formula & symmetry & theory & structural energy difference relative to the Im$\bar{3}$ form [meV atom⁻¹] \\
\hline
WO3 & Pm-3m & DFT (PBE) & 0.44 \\